When cubic Si4GeC3 (No. 215) (-0.5% [111] uniaxial strain) is calculated with PBE, the energy relative to the unstrained cell is 0.331 meV/atom and the uniaxial stress, positive in tension is -1.454 GPa.

We ran SevenNet-l3i5 (machine-learned potential) on orthorhombic WMoO6 (No. 25) (under +1.12% shear between [010] and [100]) and found that its energy relative to the unstrained cell is 0.335 meV/atom and its shear stress is 0.659 GPa.

We ran r²SCAN on monoclinic TaNbO5 (No. 8) (under +6.75% shear between [100] and [010]) and found that its energy relative to the unstrained cell is 4.690 meV/atom and its shear stress is 1.586 GPa.

We ran PBEsol on monoclinic Sb4Se2STe3 (No. 8) (ε_biax = +4.5% in the (010) plane) and found that its energy relative to the unstrained cell is 15.54 meV/atom and its mean in-plane stress, positive in tension is 1.706 GPa.

We ran SevenNet-0 (machine-learned potential) on Pb4SnSe5 (I4/mmm) (-0.8% biaxial strain in the (001) plane) and found that its energy relative to the unstrained cell is 1.306 meV/atom and its mean in-plane stress, positive in tension is -0.906 GPa.

When TiO2 (P3121) (+1.2% biaxial strain in the (0001) plane) is calculated with Buckingham (force field), the energy relative to the unstrained cell is 0.687 meV/atom and the mean in-plane stress, positive in tension is 0.424 GPa.

We ran PBE on monoclinic InGa2AlO6 (No. 8) (-2% [001] uniaxial strain) and found that its energy relative to the unstrained cell is 3.163 meV/atom and its uniaxial stress, positive in tension is -4.255 GPa.

When Ba3ZrTi2O9 (Cmm2) (-0.8% biaxial strain in the (100) plane) is calculated with PBEsol, the energy relative to the unstrained cell is 1.747 meV/atom and the mean in-plane stress, positive in tension is -2.358 GPa.

We ran PET-MAD-S 1.6 (machine-learned potential) on rhombohedral Zn4SeTe3 (No. 160) (+0.75% [0001] uniaxial strain) and found that its energy relative to the unstrained cell is 0.367 meV/atom and its uniaxial stress, positive in tension is 0.596 GPa.

We ran PET-OMat-S+D3(BJ) (machine-learned potential) on orthorhombic MgZn3O4 (No. 25) (+1.6% [100] uniaxial strain) and found that its energy relative to the unstrained cell is 1.122 meV/atom and its uniaxial stress, positive in tension is 1.878 GPa.

When h-BN (No. 194) (-2.4% [0001] uniaxial strain, lateral dimensions fixed) is calculated with LDA, the energy relative to the unstrained cell is 0.985 meV/atom and the uniaxial stress, positive in tension is -0.906 GPa.

We ran PBEsol on Heusler VFe2Al (-4.5% [001] uniaxial strain, lateral dimensions fixed) and found that its energy relative to the unstrained cell is 35.13 meV/atom and its uniaxial stress, positive in tension is -23.57 GPa.

When Fe3Co2Mn (P-3m1) (+1% biaxial strain in the (0001) plane) is calculated with PET-OMat-S (machine-learned potential), the energy relative to the unstrained cell is 2.693 meV/atom and the mean in-plane stress, positive in tension is 3.729 GPa.

We ran PET-OMAD-S (machine-learned potential) on tetragonal ZrO2 (ε_biax = +1.5% in the (110) plane) and found that its energy relative to the unstrained cell is 5.931 meV/atom and its mean in-plane stress, positive in tension is 5.470 GPa.

When orthorhombic MoNbAg2Al4 (No. 25) (biaxially strained by -2.4% in the (100) plane, cell otherwise fixed) is calculated with PET-MAD-S 1.6 (machine-learned potential), the energy relative to the unstrained cell is 18.34 meV/atom and the mean in-plane stress, positive in tension is -7.994 GPa.

We ran GFN1-xTB (tight binding) on Ti5C2N3 (C2/m) (+0.5% biaxial strain in the (001) plane) and found that its energy relative to the unstrained cell is 0.731 meV/atom and its mean in-plane stress, positive in tension is 2.191 GPa.

When orthorhombic W10GeSi5 (No. 42) (+3.6% [010] uniaxial strain, lateral dimensions fixed) is calculated with PET-MAD-S 1.6 (machine-learned potential), the energy relative to the unstrained cell is 22.36 meV/atom and the uniaxial stress, positive in tension is 13.32 GPa.

We ran PBEsol on monoclinic La2OSe2 (No. 14) (ε_biax = -0.8% in the (001) plane) and found that its energy relative to the unstrained cell is 1.274 meV/atom and its mean in-plane stress, positive in tension is -1.035 GPa.

When trigonal HfTi4S3Se7 (No. 156) (biaxially strained by +2.4% in the (0001) plane, cell otherwise fixed) is calculated with r²SCAN+D3(BJ), the energy relative to the unstrained cell is 11.10 meV/atom and the mean in-plane stress, positive in tension is 3.451 GPa.

When YSc2N3 (P-3m1) (-3% biaxial strain in the (0001) plane) is calculated with MACE-MPA-0 (machine-learned potential), the energy relative to the unstrained cell is 31.57 meV/atom and the mean in-plane stress, positive in tension is -13.90 GPa.

We ran SevenNet-0 (machine-learned potential) on trigonal Ta4CN (No. 157) (ε_biax = -0.5% in the (0001) plane) and found that its energy relative to the unstrained cell is 0.726 meV/atom and its mean in-plane stress, positive in tension is -1.664 GPa.

When rhombohedral MgCaO2 (No. 166) (ε_biax = -1% in the (11-20) plane) is calculated with CHGNet 0.3.0 (machine-learned potential), the energy relative to the unstrained cell is 1.564 meV/atom and the mean in-plane stress, positive in tension is -2.179 GPa.

When FeGa3 (P42/mnm) (-1.2% biaxial strain in the (001) plane) is calculated with PET-OMat-S (machine-learned potential), the energy relative to the unstrained cell is 2.679 meV/atom and the mean in-plane stress, positive in tension is -2.260 GPa.

When monoclinic TiV2NbO8 (No. 6) (+3% [001] uniaxial strain, lateral dimensions fixed) is calculated with PET-OMat-S (machine-learned potential) (remark: doubtful: it relaxed to a cell whose proportions differ from the given one's by over 8%), the energy relative to the unstrained cell is 5.248 meV/atom and the uniaxial stress, positive in tension is 3.060 GPa.